[ωB97X-D3(BJ)] gaseous C2Cl4⁻, doublet, anion of: tetrachloroethylene: minimum Hirshfeld charge on a single Cl atom = -0.50 e, maximum Hirshfeld partial charge among the Cl atoms = -0.06 e, minimum Hirshfeld charge on a single C atom = -0.16 e, maximum Hirshfeld partial charge among the C atoms = -0.12 e, lowest Hirshfeld spin population among the chlorine atoms = 0.00, maximum Hirshfeld N_α − N_β on one Cl atom = 0.38